Ba2MnO3 [C2/c] by HSE06 => maximum absolute local magnetic moment on Mn (atomic-sphere integration) 3.87 μ_B
CoKCsBr4 [P21/m] by HSE06 => maximum absolute local magnetic moment on Co (atomic-sphere integration) 2.59 μ_B
ordered AmZr0.5Ti0.5O3 [I4/m] by HSE06 => maximum absolute local magnetic moment on Am (atomic-sphere integration) 6.24 μ_B, maximum absolute local magnetic moment on Ti (atomic-sphere integration) 0.14 μ_B
Sr2CoScAsO3 [P4/nmm] by HSE06 => maximum absolute local magnetic moment on Co (atomic-sphere integration) 1.28 μ_B, maximum absolute local magnetic moment on As (atomic-sphere integration) 0.13 μ_B